Calculated properties

PBEsol run on BaLi4As2 [R-3m] finished: heat of formation = -0.85 eV atom⁻¹
PET-OMat-S (machine-learned potential) run on GaNiHf4N2 [P-6m2] (remark: without LO-TO splitting) finished: highest-frequency Γ mode without LO–TO splitting = 494 1/cm
BLYP run on Y4In3BN8 [P3m1], pressurized to 5 GPa finished: computed Eg (direct) = 0.574 eV
PBEsol+DMFT run on PtRuGe2Si2 [R-3m] finished: largest screened d-shell local moment in the paramagnetic phase = 0.072 Bohr magnetons, maximum instantaneous local moment of a d shell = 1.393 Bohr magnetons, quasiparticle mass enhancement factor m*/mb = 1.050